{"compound": "NiAl", "space_group": "Pm-3m", "system": "free-standing 1.21 nm thick (110) film, 6 atomic layers, with 8.6 N atoms/nm² adsorbed in an ordered layer on the top face", "method": "DFT-r2SCAN", "remark": "the adsorbed layer is unstable against desorbing as molecules", "relaxed interlayer spacing d_1,2 (layers numbered from the top) [Å]": 2.109, "relaxed interlayer spacing d_2,3 (layers numbered from the top) [Å]": 2.034, "relaxed interlayer spacing d_3,4 (layers numbered from the top) [Å]": 2.024}
{"compound": "CoAl", "space_group": "Pm-3m, no. 221", "system": "isolated 1.27 nm thick (100) slab, 9 atomic layers, symmetric Al termination", "method": "DFT-PBEsol", "relaxed interlayer spacing d_1,2 (layers numbered from the top) [Å]": 1.310, "relaxed interlayer spacing d_2,3 (layers numbered from the top) [Å]": 1.482, "relaxed interlayer spacing d_3,4 (layers numbered from the top) [Å]": 1.422}
{"compound": "Ir", "space_group": "Fm-3m, no. 225", "system": "isolated 0.44 nm thick (111) slab, number of atomic layers N = 2", "method": "DFT-r2SCAN", "relaxed interlayer spacing d_1,2 (layers numbered from the top) [Å]": 2.133}
{"compound": "CoSi2", "space_group": "Fm-3m, no. 225", "system": "isolated 4.91 nm thick (111) slab, 48 atomic layers thick, Si surface and Co subsurface layers on each side, 0.77 Å apart before relaxation", "method": "DFT-r2SCAN", "relaxed interlayer spacing d_1,2 (layers numbered from the top) [Å]": 0.649, "relaxed interlayer spacing d_2,3 (layers numbered from the top) [Å]": 0.770, "relaxed interlayer spacing d_3,4 (layers numbered from the top) [Å]": 1.516}
{"compound": "Ta", "space_group": "Im-3m", "system": "free-standing 0.48 nm thick (111) film, 5 atomic layers", "method": "DFT-r2SCAN", "remark": "magnetic here, unlike the bulk, perhaps spuriously", "relaxed interlayer spacing d_1,2 (layers numbered from the top) [Å]": 0.789, "relaxed interlayer spacing d_2,3 (layers numbered from the top) [Å]": 0.881, "relaxed interlayer spacing d_3,4 (layers numbered from the top) [Å]": 0.881}